compound; system; theory; remark; overall reaction energy per atom removed [eV]
bare a-Al2O3 slab; reaction Al* + 3 Hhfac(g) → Al vacancy holding 3 H + Al(hfac)3(g) at a top Al atom (originally bonded to 3 O), 1.11 nm² cell; HSE06-D3(BJ)//r2SCAN+rVV10; "r2SCAN+rVV10 missed its lab check on which materials etch; one patch of a glass that a learned potential made"; -3.92